{"formula": "Nb₄NiPdS₈ (niobium nickel palladium sulfide)", "sg": "P1̄", "xc": "PBEsol+DMFT", "largest lasting moment of a d shell in the paramagnet [μB]": 0.529, "largest instantaneous moment of a d shell [μB]": 1.674, "mass enhancement of the quasiparticles": 1.550}
{"formula": "Ag", "case": "(311) slab, 12.2 Å film", "xc": "PBEsol+D3(BJ)", "density of states within about 0.2 eV of the Fermi level [states/eV per atom]": 0.260}
{"formula": "Rb₃Li₂I₅ (rubidium lithium iodide)", "sg": "Immm", "case": "(010) slab, 9.1 Å film", "xc": "r2SCAN+D3(BJ)-ATM", "ionization energy [eV]": 5.5}
{"formula": "SrZn₂Al₂ intermetallic", "sg": "I4/mmm", "case": "(100) slab, 4.2 Å film", "xc": "r²SCAN", "work function [eV]": 3.4}